First-principles data

r2SCAN predicts that the bcc Mo Σ3 (112)[1-10] coherent twin boundary with Ni at the boundary (solute in place of Mo, solute density per area 1.37 nm⁻²) has a smallest distance between an nickel atom and any molybdenum atom of 2.65 angstrom, a Bader charge of the Ni solute of -0.51 e and an expansion normal to the boundary relative to the clean boundary of -0.05 angstrom.